Calculated properties

When Al3Nb (102) (I4/mmm) (axes: 3.8 × 3.8 × 8.6 Å) is calculated with r2SCAN+rVV10//rev-vdW-DF2 (remark: not checked against measurements), the surface energy is 2.58 J/m2.

When Pd on Zr(0001) in pseudomorphic registry is calculated with r2SCAN+rVV10 (remark: this method missed its lab check on wetting; the slab's magnetism may be an artefact), the binding energy per atom of the first monolayer against free atoms (positive if bound) is 5.41 eV and the energy per atom to bury the first monolayer under the substrate's top layer is 0.36 eV.

When the reaction Ru(PhEt)(Et-chd) → Ru(PhEt)* + Et-chd* (Ru(PhEt)(Et-chd) = (1-ethyl-1,4-cyclohexadiene)(ethylbenzene)ruthenium) at a full inhibitor layer of trimethoxy(propyl)silane (bound by Si(nPr)(OMe)3 → SiC5H13O2* + CH3O*; 1.7 per nm²) on TiN (100), bare (slab cell with a surface area of 1.78 nm²) is calculated with r2SCAN+rVV10 (remark: not checked against measurements; from a constrained structure, not a true saddle; its electronic state is in doubt), the transition-state energy (relative to the separated reactants) is 3.58 eV, the activation barrier (from the adsorbed state) is 4.28 eV and the shift of the transition-state energy by the inhibitor (inhibited less uninhibited surface, each at its best site) is 3.48 eV.

When W(CH3)5 adsorbed on Si-terminated tetragonal WSi2(112) is calculated with rev-vdW-DF2, the shortest bond from adsorbate W to surface W is 2.69 Å, the shortest bond from adsorbate W to surface Si is 2.76 Å, the shortest bond from adsorbate C to surface Si is 1.90 Å, the longest W-C bond length within the adsorbate is 2.57 Å, the longest W-H bond length within the adsorbate is 2.09 Å and the C-H bond length within the adsorbate is 1.17 Å.

When an O atom (bonded to 2 Si at 1.59 to 1.64 Å with an angle of 143°; 3.4 Å into the amorphous SiO2 from the electrode's outer plane) in a stack of HfO2/SiO2 (both amorphous) between (001)-oriented TiN electrodes with O added at an areal density of 1.7 nm⁻² is calculated with LAK ΔSCF on r2SCAN geometries (remark: atoms' shifts narrowly missed their lab check; one small model of the interface; the oxide's binding energies are probably too high), the core-level O 1s binding energy (from the Fermi level, calibrated to one measured line) is 532.63 eV.

When single Sn atom on freestanding 1H-WS2 monolayer with one S vacancy in the top S layer is calculated with RPBE on r2SCAN+rVV10 geometries (remark: the same calculation in r2SCAN+rVV10 missed its lab check), the binding energy (at its deepest site, against the free atom, positive if bound) is 2.13 eV, the energy relative to the free atom (at the transition state for passing through) is 5.99 eV, the energy relative to an adatom on the pristine sheet (at its deepest site) is -1.66 eV and the energy relative to an adatom on the pristine sheet (at the transition state for passing through) is 6.46 eV.

We ran r2SCAN on an O atom (neighbours Zn at 1.95 Å (which has 4 O), Zn at 1.97 Å (3 O), Zn at 2.00 Å (4 O), In at 2.30 Å (5 O); 1.88 Å from the defect) at an O vacancy (charge +2; the missing O was bonded to 1 In and 3 Zn; nearest metals In at 2.0 Å, Zn at 2.4 Å, Zn at 2.4 Å, Zn at 2.5 Å and Zn at 3.1 Å) in In-Ga-Zn oxide (amorphous, 1:1:4 metal atomic ratio) (remark: such values missed their lab check; a learned potential made the glass) and found that its quadrupole coupling C_Q of ¹⁷O is -1.85 MHz and its field-gradient asymmetry η is 0.32.

When the gas-phase protolysis WH2Cp2 + HI → WHCp2I + H2 is calculated with PW6B95-D3(BJ)//ωB97X-D3(BJ) (remark: the same calculation in ωB97M-V missed its lab check on activation energies), the activation enthalpy at 298 K (from separated reactants, singlet path) is 71.6 kJ/mol.

When gaseous MoMe5 is calculated with PBE0-D3(BJ), the dipole moment is 1.32 D, the HOMO energy is -5.66 eV, the theoretical HOMO-LUMO gap is 4.33 eV, the zero-point energy is 464.7 kJ/mol, the standard entropy at 298 K is 448 J/(mol K) and the harmonic wavenumber of the strongest infrared band is 3099 cm-1.

We ran LAK on r2SCAN geometries on an O vacancy holding one H (charge 0; as H on metal; the missing O was bonded to 3 Ga; nearest metals Ga at 1.8 Å, Ga at 2.0 Å, Ga at 2.6 Å, Ga at 2.7 Å and Ga at 3.0 Å) in amorphous Ga2O3 (remark: not checked against measurements; a learned potential made the glass; it may ionize in a larger cell; this form is never the stable one in HSE06) and found that its standard deviation of the whole ESR pattern from In, Ga and H hyperfine splittings is 114.6 mT, its standard deviation of the whole ESR pattern from In, Ga and H hyperfine splittings (without the nucleus that adds most) is 15.0 mT and its participation ratio of the spin (as a share of a cell of about 180 atoms) is 0.037.

When an O atom (bonded to 2 Hf at 2.00 Å and 1 Ti at 2.04 Å; 2.9 Å from the defect's centre; 2.0 Å into the amorphous HfO2 from the electrode's outer plane) at O on N's site (in the electrode's outer plane) in a stack of amorphous HfO2 between TiN(001) electrodes is calculated with r2SCAN (remark: one small model of the interface; the stack has a lower, rebuilt form), the Bader charge of O (ground state) is -1.31 e and the gain of electrons on the atom with a core hole (in the bands within about 1 eV of the Fermi level) is 0.00.

We ran r2SCAN on an In atom (neighbours O at 2.09, 2.12, 2.12, 2.15 and 2.24 Å; nearest metal Zn at 2.95 Å; 2.34 Å from the defect) at an O vacancy (charge +2; the missing O was bonded to 2 In and 2 Zn; nearest metals Zn at 1.9 Å, In at 2.2 Å, In at 2.3 Å, Zn at 2.6 Å and Ga at 3.2 Å) in amorphous In-Ga-Zn oxide (In:Ga:Zn = 5:1:6) (remark: such values missed their lab check, which had only other elements; a learned potential made the glass; the sign means little, as η is near 1) and found that its quadrupole coupling C_Q of ¹¹⁵In is -172 MHz and its field-gradient asymmetry η is 0.94.